Simulation summary

## Y4P3S (space group Pm-3m)
AM05 results
remark: doubtful: it includes the strain energy of another functional's geometry
energy relative to the composition-weighted average of YS and YP in their Fm-3m forms: -60.63 meV/atom